Task: estimate the r2SCAN meta-GGA result for tin-doped P6₃mc GaN with 1.39% substitution on the gallium sublattice (6.1×10²⁰ dopant atoms/cm³) (periodic dopants in charge state q = 0, undoped lattice parameters from r2SCAN, w/o SOC) (remark: not checked against measurements).
Answer: Fermi level position with respect to the conduction band edge (EF − Ec) 0.927 eV

Task: estimate the scalar-relativistic r²SCAN result for an isolated neutral Ar–Ag atom pair (pair potential normalized to the Coulomb repulsion of the bare nuclei, lowest electronic state obtained) (remark: not checked against measurements).
Answer: screening function at r = 0.6 Å 0.0437, screening function at r = 0.7 Å 0.0305, screening function at r = 0.8 Å 0.0206, screening function at r = 0.9 Å 0.0142, screening function at r = 1 Å 0.00999 and screening function at r = 1.1 Å 0.00719

Task: estimate the RPBE result for the Si adatom on Mo/Si-terminated A15 Mo3Si(211) (most stable bulk-truncated termination) (remark: not checked against measurements; this ideal face wouldn't be stable in equilibrium).
Answer: E_form^eff (T = 300 °C, vs. bulk crystal at exact stoichiometry) -0.52 eV

Task: estimate the HISS result for a near-interface O vacancy with 2 N substituted for 2 O beside it, for amorphous HfO₂ on amorphous InGaZn₄O₇ (within non-crystalline InGaZn₄O₇, 0.6 Å from interface no. 1) (remark: one site in one model; a nearby site is lower; a lower state of another sort isn't counted; includes a wider rearrangement of the stack; a lower structure may be missing; the defect moves or rebonds away from this site; not checked against measurements).
Answer: energy of the passivating reaction with atom exchange against N₂ and O₂ molecules (negative when exothermic), Fermi level mid-gap in amorphous InGaZn₄O₇ 6.89 eV

Q: What does HSE06 ΔSCF give for an In atom (bonded to 6 O at 2.06 to 2.33 Å; 3.5 Å from the defect's centre; 4.3 Å into the amorphous InGaZnO4 from the interface) at a Ga vacancy with added 2 H (charge +1; 2.0 Å into the amorphous InGaZnO4 from the interface) in a stack of amorphous Al₂O₃ on an amorphous InGaZnO₄ substrate (remark: atoms' shifts narrowly missed their lab check; one small model of the interface; includes a wider rearrangement of the stack; a lower structure may be missing)?
A: The core-level shift (CLS) of In 3d from its mean binding energy inside the pristine (defect-free) amorphous InGaZnO₄ is -0.05 eV.

Q: What does rev-vdW-DF2 give for CCHCC adsorbate on PtSi(011) with Si termination, indexed with axes b < a < c?
A: The q_ads (Bader) is -1.62 e, the ΔΦ (after minus before adsorption) at one adsorbate per 1.58 nm² is -0.17 eV and the upper end of the adsorbate's harmonic vibrational spectrum is 3019 cm-1.

Q: What does r²SCAN + SOC + Boltzmann transport with a constant mean free path give for RuHfGe (space group P6̄2m) (DFT-r2SCAN optimised crystal structure) (remark: the same calculation in r2SCAN missed its lab check; so anisotropic that a polycrystal's value can lie far from the mean)?
A: The Hall carrier density at 295 K from the absolute value of the average Hall coefficient is 0.716 ×10²² cm⁻³.

Task: estimate the r²SCAN+rVV10 with HSE06 band edges result for an iron interstitial in 2H-molybdenum disulfide (remark: a lower state may be missing; a charge may not be stable).
Answer: maximum stable charge state 2 e and lower limit of the stable charge states -2 e